Computed values

r²SCAN run on CaAgAuSiS4 [C2, No. 5] finished: hole effective mass m_h* harmonically averaged over directions = 0.452 m0, median energy of optical transitions = 6.008 eV
rVV10 run on Ca2HgBr6 [C2/m, No. 12], isolated sheet, 1 layer finished: hole effective mass m_h* harmonically averaged over directions = 1.057 m0
TASK run on Ca4MnHgO6 [C2/m, No. 12] (remark: doubtful) finished: hole effective mass m_h* harmonically averaged over directions = 3.017 m0
optPBE-vdW run on MgBrAt [C2/m, No. 12], isolated sheet, 2 layers (remark: doubtful) finished: hole effective mass m_h* harmonically averaged over directions = 0.432 m0